{"formula": "bare Pt(111)", "case": "one impact of a neutral 6.8 eV Xe atom, incident at 30° from the normal, on a line that passes 0.53 Å from Pt at the top and 0.58 Å from Pt 2.3 Å below the top, slab at 0 K, depths below the host's highest atom, negative above it", "xc": "r2SCAN molecular dynamics", "remark": "one trajectory, not a mean", "kinetic energy of the slab (at 364.2 fs) [eV]": 2.40}